First-principles data

Formula  Case  Theory  Remark  0 K thermochemical threshold energy [eV]
gas-phase reaction e + RuO2Br2 → RuOBr2 + O⁺ + 2e  -  CCSD(T)//ωB97X-D3(BJ)  not checked against measurements; some of this molecule's thresholds have a large triples correction; a ground state's spin is unsure; spin-contaminated  17.57
gas-phase dissociative ionization e⁻ + tBuSH → (CH3)2CSH⁺ + CH3 + 2 e⁻  parent molecule: tert-butanethiol  CCSD(T)//ωB97X-D3(BJ)  not checked against measurements  10.01